Calculations on arsenic (As) in C2/m with GGA-PBEsol yield a density of states within about 0.4 eV of the Fermi energy of 0.421 states/eV per atom.

With PET-OMat-S+D3(BJ) (machine-learned potential), we obtain for CaAu2SiSe4 in I222 a formation energy per atom of -0.62 eV/atom.

Calculations on a thin (10-10)-oriented layer of Zr6AlAs2 (thickness: approx. 13 Å, indexing: ordered cell, substitution: Hf for outermost Zr) with optB88-vdW yield a density of states within about 0.2 eV of the Fermi energy of 0.945 states/eV per atom.

Calculations on a (100)-oriented surface of Zr2TaGe2 in P4/mbm (3.5 Å thin film) with GGA-PBEsol yield a specific surface energy of 2.53 J/m².

With LDA, we obtain for Mg2AgInSe4 in I-42m (remark: doubtful: it includes the strain energy of another functional's geometry) a formation energy per atom of -0.78 eV/atom.

Calculations on Al substituting for Zn in Zr2CoZn in P4/mmm (1 in 8) with GGA-PBEsol yield a unit-cell parameter a of 3.217 Å, a c lattice constant of 6.490 Å, a mean dopant-site bond length (CN = 8) of 2.876 Å and a lattice volume change on a per-atom basis of 0.434 %.

With r²SCAN, we obtain for a (010)-oriented surface of Sc6PAs5 in C2/m (5.7 Å thin film) a density of states within about 0.2 eV of the Fermi energy of 0.370 states/eV per atom.

Calculations on a neutral interstitial hydrogen atom in TaMn2Ga in Fm-3m (32-atom supercell, referenced to the pure elements) with r²SCAN (remark: doubtful) yield a ΔEf of 0.47 eV.

With HSE, we obtain for a neutral missing tin atom in La5CoSn in P4/mmm (28-atom simulation cell) a density of states within about 0.4 eV of the Fermi energy of 0.913 states/eV per atom.

Calculations on Sc3AuIn2 in P4/mmm with GGA-PBEsol yield a density of states within about 0.4 eV of the Fermi energy of 0.879 states/eV per atom.

Calculations on YPtAu2 in I4/mmm with SevenNet-0 (machine-learned potential) yield a formation energy per atom of -0.79 eV/atom.

Calculations on a palladium substitutional on silver (next to 4 Ag, 5 Co and 3 Cu) in Co2Ag2Cu3 in Cm (site fraction 1/10) with HSE12s yield a density of states within about 0.4 eV of the Fermi energy of 0.225 states/eV per atom.

Calculations on a neutral missing indium atom (site 1 of 5) in In5GaP4Sb2 in Cm (36-atom simulation cell) with HSE yield a calculated energy separation between the highest filled and lowest empty states of 0.000 eV.

With GGA-PBEsol, we obtain for CaFeO2 in P4/mmm a density of states within about 0.4 eV of the Fermi energy of 0.625 states/eV per atom, a spin polarization near the Fermi level of -98.00 %, a highest spin moment of any atom of 3.541 μ_B and an alloy formation enthalpy from the Fm-3m parent compounds CaO and FeO of 126.4 meV atom⁻¹.

Calculations on β-magnesium silver antimonide with HSE yield a density of states within about 0.4 eV of the Fermi energy of 0.112 states/eV per atom.

With GW (G₀W₀@r²SCAN), we obtain for MgFeAlO4 in Imma a calculated maximum gap around the Fermi energy of 5.018 eV and a calculated energy separation between the highest filled and lowest empty states of 5.018 eV.

Calculations on PdCoSn4 in P4/mmm with vdW-DF-cx yield a calculated bandgap of 0.00 eV.

With HSEsol, we obtain for a (100)-oriented surface of SrAuCuGe2 in I-4m2 (6.5 Å thin film) a calculated bandgap of 0.00 eV.

Calculations on Ge substituting for Si (next to 5 Ni and 4 Pt) in PtNi3Si2 in P4mm (1 in 8) with OFR2 yield a density of states within about 0.4 eV of the Fermi energy of 0.255 states/eV per atom.

Calculations on an indium substitutional on sulfur in 2H-gallium(II) sulfide (site fraction 1/16) with LDA (remark: doubtful) yield a net spin magnetisation per cell of 0.001 μ_B and a highest spin moment of any atom of 0.000 μ_B.

With r²SCAN, we obtain for a (001)-oriented surface of Ta5Ru6Pt in Immm (6.3 Å thin film) an average nearest-neighbor distance of 2.626 Å, a slab thickness between the outermost nuclei of 4.558 Å and a separation of the closest pair of atoms of 2.584 Å.

Calculations on a (100)-oriented surface of YRhPO in P4/nmm (7.8 Å thin film) with HSE (remark: doubtful) yield a CBM depth below vacuum of 3.93 eV.

With GGA-PBEsol, we obtain for a zirconium substitutional on yttrium (next to 1 Bi, 2 P and 3 Te) in Y6BiP2Te3 in P-1 (site fraction 1/18) a unit-cell parameter a of 4.144 Å, a b-axis length of 8.502 Å, a c lattice constant of 9.427 Å, a mean dopant-site bond length (CN = 6) of 2.944 Å and a lattice volume change on a per-atom basis of -0.824 %.

Calculations on a (11-20)-oriented surface of KBiSSe in R3m (8.3 Å thin film) with LDA yield a CBM depth below vacuum of 2.81 eV.